Computed values

Compound	Symmetry	Case	Method	Remark	VBM depth below vacuum [eV]
tetragonal Ra$_2$TeF$_2$	I4/mmm, tetragonal	(101) surface, 8.5 Å thin film	GGA-PBEsol	-	2.57
trigonal KNaGe$_2$As$_2$	P3m1, trigonal	(11-20) surface, 7.6 Å thin film	LAK	-	3.20
Bi3AsS3	P21/m	(010) surface, 10.3 Å film	GGA-PBEsol	-	4.72
monoclinic Bi$_2$SO$_6$	C2/c, monoclinic	(001) surface, 7.8 Å thin film	r²SCAN	-	6.35
monoclinic LuSeO$_3$F	P2$_1$/m, monoclinic	(010) surface, 13.8 Å thin film	r2SCAN+D4	-	6.98
NaGaO2	Pna21	(010) surface, 10.8 Å film	BEEF-vdW	-	6.02
MgSnF6	R-3	(11-20) surface, 8.0 Å film	r²SCAN	-	9.93
monoclinic PbCO$_2$Cl	C2/m, monoclinic	(110) surface, 4.1 Å thin film	r²SCAN	-	6.97
monoclinic YAgS$_2$	P2/m, monoclinic	(100) surface, 6.5 Å thin film	HISS	-	5.81
hexagonal MgCuP	P6$_3$mc, hexagonal	(11-20) surface, 9.9 Å thin film	vdW-DF2	doubtful: the cells may differ in a second way, such as a distortion that only some of them made, so their differences needn't come from the stated change	4.44
Mg2Zn3S5	Imm2	(100) surface, 7.7 Å film	r2SCAN+D4	-	6.45
trigonal KCaBiI$_6$	P312, trigonal	(11-20) surface, 11.8 Å thin film	GGA-PBEsol	-	6.22